Calculated properties

According to PET-OMAD-S (machine-learned potential), C4 Si2 Ta1 W1 in P3m1 has a volume of 11.8 Å^3/atom.